Computed values

When an O atom (in C2H6InO3; bonded to 2 O) of the adsorbed product of the step O-InMe2* + O3 → O-InMe(CH2-OOOH)* (earlier: InMe3 binds at O-H and loses Me as CH4) on hydroxylated bixbyite In2O3(111), with 3.4 bridging OH per nm² (coverage 0.56 per nm²) is calculated with r²SCAN+rVV10 (remark: the product may have lower forms), the shortest bond length O-O is 1.44 Å, the longest bond length O-O is 1.46 Å and the height above the adsorbate-free surface's top heavy atom is 0.4 Å.

We ran RPBE//r²SCAN+rVV10 on the etch step (*Ge)(*GeH)2GeH + N2O(g) → (*GeH)2GeH-O-*Ge + N2(g) (N2O inserting O into the Ge-Ge back bond) on Ge(110), with one H on each top Ge atom (1.36 nm² cell) (remark: not checked against measurements) and found that its adsorption energy before reaction (negative if bound) is 0.05 eV, its reaction energy (from the separated reactants to the separated products) is -1.97 eV, its reaction energy (from the separated reactants to the adsorbed products, before desorption) is -1.92 eV and its desorption energy of the gaseous product is -0.05 eV.

When bulk BAs (F-43m) in which Ge substitutes for 3.12% of the As (N_Ge = 1.1×10²¹ cm⁻³) (neutral dopants in a periodic supercell, undoped r2SCAN lattice parameters, without SOC) is calculated with TASK on r²SCAN geometries (remark: the same calculation in HSE06 missed its lab check), the calculated change in the band gap on doping (between the host-like band edges) is -0.073 eV.

When a Si dangling bond (backed by two N and one O) near the interface of Si4O5N2 on Si(001) (1.9 Å into the amorphous Si4O5N2 from interface 1, total charge 0, reaction: Si-Cl + H2O → Si-OH + HCl) is calculated with DFT-r2SCAN (remark: one path at one site in one model; more than one step, with one saddle converged; not checked against measurements), the forward barrier is 1.71 eV and the reverse barrier is 2.10 eV.

When thermal ALD of RhAl on Al/Rh-terminated RhAl(110) from Rh(acac)(CO)2, then Al(CH3)3 (doses: 10 Pa for 2 s then 100 Pa for 10 s, with 5 s purges, acac: acetylacetonate) is calculated with a mean-field microkinetic model on rev-vdW-DF2 (worse than guessing on published processes) (remark: this model missed its lab check; the model has no sink for the precursor's carbon, so any that stays limits growth; saturation is unsure, as dense layers rebuild the surface; no growth of RhAl, with solid C favoured; that may be false, as this functional puts deposition too far uphill), the net Al growth per cycle (400 °C) is 0.00 atoms/nm² and the net Rh growth per cycle (400 °C) is 0.00 atoms/nm².

We ran DFT-r2SCAN on a Zn atom (bonded to 4 O at 1.89 to 2.12 Å) in amorphous indium-zinc oxide (2:1 In:Zn) (pristine, quenched model 6) (remark: such values missed their lab check; a learned potential made the glass) and found that its quadrupole coupling C_Q of ⁶⁷Zn is -29.7 MHz and its field-gradient asymmetry η is 0.68.

We ran harmonic transition-state theory on RPBE//rev-vdW-DF2 on decomposition of adsorbed CH3OH to adsorbed CH3 and adsorbed OH on the Ir(100) surface and found that its log10 of the forward rate constant in s⁻¹ (200 °C) is -3.6, its log10 of the forward rate constant in s⁻¹ (300 °C) is -0.6, its log10 of the forward rate constant in s⁻¹ (400 °C) is 1.5, its log10 of the backward rate constant in s⁻¹ (300 °C, per site at unit coverages) is -4.4 and its log10 of the reaction probability per collision from the gas (300 °C) is -16.2.

We ran DFT-r2SCAN on a Zn atom (bonded to 4 O; 3.46 Å from the defect) at interstitial H (charge -1; as a hydroxyl; nearest metals Zn at 2.2 Å, Zn at 2.5 Å, Zn at 2.6 Å, In at 2.8 Å and In at 2.9 Å) in amorphous indium-zinc oxide (1:2 In:Zn) (remark: not checked against measurements; a learned potential made the glass; it may ionize in a larger cell; metals trap two of the electrons, and in HSE06 such forms are almost never as stable as charge +1; without the cell's charged background, about 0.2 eV higher per unit of positive charge; with the core hole its sign may differ) and found that its initial-state Zn 1s binding-energy shift (relative to its element's mean in the defect-free film) is -0.05 eV and its initial-state Zn 1s binding-energy shift (relative to the same atom without the defect) is 0.13 eV.

When a F_{O}-Nb_{Zr} pair in m-ZrO2 (charge +1, spin 1/2, on the O site with 3 Zr at a mean 2.09 Å, about C1 symmetry, nucleus: Zr with 7 O at 2.05 to 2.31 Å, 3.5 Å from the atom with the most spin) is calculated with DD-PBE0 on HSE06 geometries, the net spin on the atom (in its Voronoi cell) is 0.003 electrons.

When a near-interface Ga vacancy, HfO2 on (0001) GaN (1.6-Å depth in GaN relative to interface 2, (000-1) (N-polar) GaN face adjoining HfO2, bonded to 4 N atoms) is calculated with DFT-HSE06 (remark: one site in one model; this method missed its lab check), the isotropic N-14 hyperfine coupling of the atom with the most spin (charge state -2) is 28.8 MHz.

When V_O near the interface of amorphous SiO2 deposited on monolayer MoS2 (at a depth of 6.1 Å in amorphous SiO2 from interface 1, 2-fold coordinated by Si) is calculated with HSE06+D3(BJ) (remark: one site in one model; this method missed its lab check), the transition level above valence band of monolayer MoS2 (+2/0) is 0.37 eV, the transition level below conduction band of monolayer MoS2 (+2/0) is 1.75 eV, the transition level above valence band of amorphous SiO2 (+2/0) is 3.10 eV and the transition level below conduction band of amorphous SiO2 (+2/0) is 4.37 eV.

We ran binary-encounter-Bethe (BEB) theory on G0W0 levels//ωB97X-D3(BJ) on gaseous WOBr (name: bromooxotungsten) (remark: not checked against measurements) and found that its total electron-impact ionization cross section at 10 eV is 0.147 Å², its total electron-impact ionization cross section at 12 eV is 0.726 Å², its total electron-impact ionization cross section at 15 eV is 2.45 Å², its total electron-impact ionization cross section at 20 eV is 5.13 Å², its total electron-impact ionization cross section at 30 eV is 8.32 Å² and its total electron-impact ionization cross section at 50 eV is 10.6 Å².